Computed values

Within DFT-r2SCAN, BeNaB3O6(110) [Pna2_1, #33] (terminated by O over Na, from the bulk band edges) is found to have an ionization potential of 7.8 eV. A dilute Co impurity in NbSiAs [P4/nmm, #129] was studied in DFT-r2SCAN (remark: it replaces Si; with a chemical potential of -0.35 eV for the replaced atom), where its solution energy relative to the elemental solute equals 1.01 eV. The (001) surface of Sc2S3 [Fddd] (ending in ScS2 over Sc2S2) was studied in DFT-r2SCAN, where its direction-averaged surface stress (tensile positive) equals 0.1 N/m. double perovskite OsYSr2O6(010) (terminated by O over O and Sr, from the bulk band edges) was studied in DFT-r2SCAN, where its ionization potential equals 4.7 eV. Within DFT-HSE06, SiO2(130) [C2/m, #12] (terminated by O over Si, from the bulk band edges) is found to have an ionization potential of 9.4 eV. In the lab, SiO2 (amorphous) shows an ionisation energy of 9.4 eV. Within DFT-r2SCAN, Ba3Si4P6(001) [P2_1/m, #11] (terminated by 2 P over Ba) is found to have a direction-averaged surface stress (tensile positive) of 1.1 N/m. Br hopping between interstitial positions in orthorhombic YF3 [Pnma, #62] (singly negative) was studied in DFT-r2SCAN, where its migration energy for two-dimensional diffusion in the (1 0 0) plane equals 1.06 eV and its three-dimensional diffusion barrier (upper limit) equals 1.23 eV. Mg vacancy in MgGeO3 [Pbca] (site 8c at 0.16 0.12 0.51) was studied in r2SCAN with HSE06 band edges (remark: further charges may be stable), where its number of unpaired electrons per defect of charge +2 equals 0.00, its number of unpaired electrons per defect of charge 0 equals 2, its number of unpaired electrons per defect of charge -1 equals 1 and its number of unpaired electrons per defect of charge -2 equals 0.00.